Computed values

cinnabar-type CdTe in P3_221 / PBE+D3 (remark: doubtful: it includes the strain energy of another functional's geometry) / relative energy (rocksalt phase = 0) -49.38 meV atom⁻¹